First-principles data

At the HSE06 level, substitutional vanadium on the In site in zinc-blende InP shows a distance from the V atom to its nearest neighbour, P (charge 0) of 2.42 Å and a displacement of the V atom from the lattice site (charge 0) of 0.06 Å.